DFT results

compound & symmetry & case & functional & remark & result \\
\hline
Cs2CaCl2I2 & I4/mmm & (100) surface, 8.1 Å film & HSE06 hybrid DFT & - & surface energy per unit area 0.18 J/m² \\
Y2SrTe4 & Cmcm, no. 63 & (110) surface plane, 8.3 Å film & PET-OMat-S (machine-learned potential) & - & surface energy per unit area 0.36 J/m² \\
SnNi5 & Cmmm, no. 65 & - & MACE-MPA-0 (machine-learned potential) & without LO-TO splitting & highest optical phonon frequency at Γ 245 cm^-1 \\
AgYS2 & C2, no. 5 & (100) surface plane, 10.0 Å film & HSE06 hybrid DFT & - & calculated minimum direct band gap 2.947 eV \\
Al2CuIr2FeTi2 & P-4m2, no. 115 & - & DFT-LDA & - & DOS within ~0.4 eV of E_F 0.583 states/eV per atom \\
SnTi2ZrZn2O10 & Cm, no. 8 & - & GGA-PBEsol & - & average volume per atom 12.3 Å³/atom \\
SnIrSe4 & C2/m, no. 12 & 2D slab, 2 layers & rVV10 & - & energy of cleavage 0.50 J/m² \\
Nb2NiS6 & C2/m, no. 12 & 2D slab, 1 layer & PBEsol+DMFT & - & maximum long-time d-shell magnetic moment in the paramagnetic phase 0.036 Bohr magnetons; largest instantaneous d-shell magnetic moment 1.648 Bohr magnetons; effective mass enhancement 1.081 \\